{"compound": "Mo", "space_group": "Im-3m", "system": "ordered alloy with In on 1 of 16 Mo sites, neutral Mo15In cell of symmetry Pm-3m, in tension along [100], other stresses relaxed", "method": "RPBE", "true stress σ at a tensile strain of 12.5% [GPa]": 20.2, "true stress σ at a tensile strain of 15% [GPa]": 19.6}
{"compound": "N1 Sc1", "space_group": "No. 225", "system": "stretched along [100], otherwise unconstrained", "method": "RPBE", "remark": "past the first instability in r2SCAN", "true stress σ at a tensile strain of 20% [GPa]": 19.3, "true stress σ at a tensile strain of 22.5% [GPa]": 19.0, "true stress σ at a tensile strain of 25% [GPa]": 18.5}
{"compound": "O1 Zn1", "space_group": "No. 186", "system": "B4 phase, fixed isotropic pressure 8 GPa, tensile axis [21̄1̄0], all other stresses relaxed, hydrostatic state as the reference for stress and strain", "method": "DFT-PBEsol", "true stress σ at a tensile strain of 1% [GPa]": 0.97, "true stress σ at a tensile strain of 2.5% [GPa]": 2.36, "true stress σ at a tensile strain of 5% [GPa]": 4.59, "true stress σ at a tensile strain of 7.5% [GPa]": 6.73, "true stress σ at a tensile strain of 10% [GPa]": 8.68, "true stress σ at a tensile strain of 12.5% [GPa]": 10.1}
{"compound": "In1 P1", "space_group": "No. 216", "system": "ordered alloy with Be substituting for 1 of 8 In atoms, neutral In₇BeP₈ supercell, space group F4̄3m, uniaxial tension along [111], all other stress components relaxed", "method": "DFT-PBEsol", "true stress σ at a tensile strain of 11.9% [GPa]": 9.19, "true stress σ at a tensile strain of 12.5% [GPa]": 9.23, "true stress σ at a tensile strain of 13.8% [GPa]": 9.57, "true stress σ at a tensile strain of 15% [GPa]": 10.0, "true stress σ at a tensile strain of 17.5% [GPa]": 10.9, "true stress σ at a tensile strain of 19.2% [GPa]": 11.0}
{"compound": "IrO2", "space_group": "P42/mnm", "system": "rutile-type structure, in tension along [001], other stresses relaxed", "method": "RPBE", "true stress σ at a tensile strain of 1% [GPa]": 4.55, "true stress σ at a tensile strain of 2.5% [GPa]": 11.5, "true stress σ at a tensile strain of 5% [GPa]": 22.7, "true stress σ at a tensile strain of 7.5% [GPa]": 33.1, "true stress σ at a tensile strain of 10% [GPa]": 41.8, "true stress σ at a tensile strain of 12.5% [GPa]": 46.6}
{"compound": "Cd1 Te1", "space_group": "No. 216", "system": "under uniaxial strain perpendicular to (100), in-plane lattice parameters fixed", "method": "RPBE", "remark": "past the first instability in r2SCAN", "true stress σ at a tensile strain of 27% [GPa]": 7.41, "true stress σ at a tensile strain of 30% [GPa]": 7.81, "true stress σ at a tensile strain of 33% [GPa]": 8.13, "true stress σ at a tensile strain of 36% [GPa]": 8.39, "true stress σ at a tensile strain of 39% [GPa]": 8.58, "true stress σ at a tensile strain of 42% [GPa]": 8.70}
{"compound": "Al3Sc", "space_group": "Pm-3m", "system": "L12 structure, under a constant hydrostatic tension of 2 GPa, in tension along [100], other stresses relaxed, stress and strain counted from the hydrostatic state", "method": "DFT (r2SCAN)", "remark": "past the first instability in r2SCAN", "true stress σ at a tensile strain of 12.5% [GPa]": 13.8, "true stress σ at a tensile strain of 15% [GPa]": 14.6, "true stress σ at a tensile strain of 17.5% [GPa]": 15.2, "true stress σ at a tensile strain of 20% [GPa]": 16.0, "true stress σ at a tensile strain of 22.5% [GPa]": 16.7, "true stress σ at a tensile strain of 25% [GPa]": 17.2}
{"compound": "Si3 Ti5", "space_group": "No. 193", "system": "Mn₅Si₃ structure, under uniaxial tensile stress along [21̄1̄0]", "method": "DFT-PBEsol", "true stress σ at a tensile strain of 1% [GPa]": 2.40, "true stress σ at a tensile strain of 2.5% [GPa]": 5.84, "true stress σ at a tensile strain of 5% [GPa]": 11.1, "true stress σ at a tensile strain of 7.5% [GPa]": 15.7, "true stress σ at a tensile strain of 10% [GPa]": 19.8, "true stress σ at a tensile strain of 12.5% [GPa]": 23.1}
{"compound": "PtAl2", "space_group": "Fm-3m", "system": "fluorite-type structure, in tension along [110], other stresses relaxed", "method": "RPBE", "remark": "past the first instability in r2SCAN", "true stress σ at a tensile strain of 17.5% [GPa]": 20.1}
{"compound": "Si2 Ti1", "space_group": "No. 180", "system": "C40 phase, under uniaxial tensile stress along [101̄0]", "method": "DFT (r2SCAN)", "true stress σ at a tensile strain of 1% [GPa]": 3.12, "true stress σ at a tensile strain of 2.5% [GPa]": 7.34, "true stress σ at a tensile strain of 5% [GPa]": 13.3, "true stress σ at a tensile strain of 7.5% [GPa]": 17.8, "true stress σ at a tensile strain of 10% [GPa]": 21.0, "true stress σ at a tensile strain of 12.5% [GPa]": 22.8}
{"compound": "Al3 Zr1", "space_group": "No. 139", "system": "D0₂₃, [100] uniaxial tensile stress, other stress components relaxed to zero", "method": "DFT (r2SCAN)", "true stress σ at a tensile strain of 1% [GPa]": 2.00, "true stress σ at a tensile strain of 2.5% [GPa]": 4.89, "true stress σ at a tensile strain of 5% [GPa]": 9.32, "true stress σ at a tensile strain of 7.5% [GPa]": 13.1, "true stress σ at a tensile strain of 10% [GPa]": 16.4}
{"compound": "Cu", "space_group": "No. 225", "system": "ordered alloy with Zn substituting for 1 of 16 Cu atoms, neutral Cu₁₅Zn cell of space group Im-3m, uniaxial tension along [110], other stress components relaxed", "method": "DFT-PBEsol", "true stress σ at a tensile strain of 10% [GPa]": 4.78}
{"compound": "As1 Ga1", "space_group": "No. 216", "system": "ordered alloy with Sb substituting for 1 of 8 As atoms, neutral Ga₈As₇Sb supercell, space group F4̄3m, uniaxial tension along [111], all other stress components relaxed", "method": "DFT (r2SCAN)", "true stress σ at a tensile strain of 1% [GPa]": 1.35, "true stress σ at a tensile strain of 2.5% [GPa]": 3.21, "true stress σ at a tensile strain of 5% [GPa]": 6.14, "true stress σ at a tensile strain of 7.5% [GPa]": 8.59, "true stress σ at a tensile strain of 10% [GPa]": 10.6, "true stress σ at a tensile strain of 12.5% [GPa]": 11.8}
{"compound": "Al1 As1", "space_group": "No. 216", "system": "stretched along [211], otherwise unconstrained", "method": "DFT-PBEsol", "true stress σ at a tensile strain of 15% [GPa]": 13.3, "true stress σ at a tensile strain of 17.5% [GPa]": 14.4, "true stress σ at a tensile strain of 20% [GPa]": 14.9, "true stress σ at a tensile strain of 22.5% [GPa]": 14.8, "true stress σ at a tensile strain of 25% [GPa]": 14.0}
{"compound": "TiAl3", "space_group": "I4/mmm", "system": "D022 structure, in tension along [100], other stresses relaxed", "method": "RPBE", "true stress σ at a tensile strain of 1% [GPa]": 1.49, "true stress σ at a tensile strain of 2.5% [GPa]": 3.68, "true stress σ at a tensile strain of 5% [GPa]": 7.25, "true stress σ at a tensile strain of 7.5% [GPa]": 10.6, "true stress σ at a tensile strain of 10% [GPa]": 13.6, "true stress σ at a tensile strain of 12.5% [GPa]": 15.9}